Calculated properties

Within r2SCAN+rVV10, P63mc GaN(10-10) on R-3m Sr3P2O8(0001) is found to have a work of separation of 0.85 J m⁻², a minimum atom–atom distance between film and substrate of 1.98 Å and an interface dipole of 3.92 eV.

Within r2SCAN with HSE06 band edges, a Co3Sc/a-SiO2 stack (remark: a learned potential made the glass; doubtful) is found to have a Schottky barrier Φ_p of 5.652 eV.

the tetragonal ZrSiSe (001)/cubic YN (100) interface was studied in r2SCAN+rVV10, where its minimum atom–atom distance between film and substrate equals 3.06 Å and its interface dipole equals 1.18 eV.

H as an interstitial at the interface of SiO2 on Si(110), abrupt model (1.59×10¹⁴ per cm²) was studied in HSE06 (remark: another sort of site lies lower; a nearly equal site gives another shift; energies inside the oxide are probably several eV too high; an idealized interface; this method failed its lab check), where its interstitial energy in the silicon interior with respect to the main interface site equals 0.23 eV, its energy of the interstitial configuration at the interface, measured from the primary interface site equals 0.00 eV, its relative energy of the impurity substituting for O at the interface, referenced to the main interface site equals -1.37 eV and its energy change on moving from the main interface site to an interstitial site in the interior of SiO2 equals 0.78 eV.

Within r2SCAN, 4H-SiC (0001) contacted by Pd5In3 is found to have an interfacial energy per unit area (γ_int) of 1.29 J m⁻².

Within r2SCAN+rVV10, the tetragonal MoO2 (001)/cubic RuSi (100) interface is found to have a minimum atom–atom distance between film and substrate of 1.74 Å and an interface dipole of -0.44 eV.

the β′-TaRu (101)/cubic BaZrO3 (100) interface was studied in r2SCAN+rVV10 (remark: this method failed a lab check: work of separation), where its work of separation equals 2.44 J m⁻².

Within a dielectric-dependent hybrid with spin–orbit coupling, SrZrO3/CaZrO3 on LaInO3(001) is found to have a hole barrier from SrZrO3 into CaZrO3 of -0.106 eV, a computed energy gap of SrZrO3 of 5.917 eV and a computed energy gap of CaZrO3 of 5.945 eV.